Calculated properties

Task: estimate the HSE06 + SOC result for holes in phosphorus oxynitride (PON) (space group Cc).
Answer: highest power factor normalised by the relaxation time at 300 K with a Seebeck coefficient of magnitude no less than 100 microvolts per K 9.1 ×10¹⁰ W/(m K² s)

Task: estimate the r2SCAN+rVV10 result for S1 Se2 Zr1 (space group P2_1/m).
Answer: average on-site harmonic force constant for zirconium 202 N/m, average on-site harmonic force constant for selenium 126 N/m and average on-site harmonic force constant for sulfur 132 N/m

Q: What does r2SCAN + SOC give for sodium cuprate(III) (NaCuO2) (space group C2/m) (remark: The undoped crystal's own electrons and holes change the coefficient by 10 μV/K or more up to 10¹⁸ per cm³ at 600 K and up to 10¹⁹ at 900 K, and the second set's often at heavier doping and lower temperature too. Those values, of which some even have their sign reversed, hang on the gap, and on giving electrons and holes the same relaxation time. r2SCAN usually makes a gap too narrow. HSE06 gives these bands a gap of 2.52 eV)?
A: The intrinsic S at 600 K is -413 uV/K and the intrinsic S at 900 K is -284 uV/K.

Task: estimate the r2SCAN meta-GGA result for YNi3Ga2 (space group P6/mmm).
Answer: plasma frequency ωp 4.0 eV, vF,rms 0.44 ×10⁶ m/s, sum of the spin-up and spin-down DOS at the Fermi energy 0.46 per eV per atom, λ 0.30, electron-phonon coupling parameter for transport 0.31 and phonon energy at which the cumulative transport electron-phonon coupling reaches half its total 15 meV